* S6TiVZr (P3m1, No. 156): HSE06+D3(BJ) enthalpy of formation -1.47 eV per atom
* CuKO2Rb4Se (P4/mmm, No. 123): PBEsol mean atomic volume 29.9 A^3/atom